NaBO₂ (No. 167)
functional: GGA-PBEsol
electronic permittivity: 2.50
lowest optical vibration at Γ: 52 cm⁻¹
highest vibration at Γ, with the longitudinal shift: 1547 cm⁻¹
polar coupling factor 1/ε∞ − 1/ε0: 0.270

ZnBe(SeCN)₄ (No. 4)
functional: r2SCAN meta-GGA
electronic permittivity: 3.08
lowest optical vibration at Γ: 28 cm⁻¹
highest vibration at Γ, with the longitudinal shift: 2213 cm⁻¹

Cs2KLaF6 (Fm-3m)
functional: r2SCAN meta-GGA
electronic permittivity: 2.13
lowest optical vibration at Γ: -74 cm⁻¹
highest vibration at Γ, with the longitudinal shift: 468 cm⁻¹

Tl₂SiSe₃ (No. 2)
functional: r2SCAN meta-GGA
electronic permittivity: 7.51

Rb₂SrSb₂O₇ (No. 139)
functional: r2SCAN meta-GGA
electronic permittivity: 3.69
lowest optical vibration at Γ: 77 cm⁻¹
highest vibration at Γ, with the longitudinal shift: 762 cm⁻¹

KSn₄(PO₄)₃ (No. 219)
functional: r2SCAN meta-GGA
electronic permittivity: 3.50

PtGeSe (No. 198)
functional: r2SCAN meta-GGA
electronic permittivity: 20.22
lowest optical vibration: 102 cm⁻¹
highest vibration at Γ, with the longitudinal shift: 254 cm⁻¹
largest principal refractive index: 4.50
mean Born charge of Pt: -2.72 e

Be₂GeF₆ (No. 5)
functional: r2SCAN meta-GGA
electronic permittivity: 2.21